Simulation summary

Within r²SCAN, the (11-1) surface of La2Ir2In (C2/c) is found to have a surface energy per unit area of 1.0 J m⁻².